Computed values

CsTlTiCl5Br (space group Imm2) | r2SCAN meta-GGA | energy of formation: -1.84 eV/atom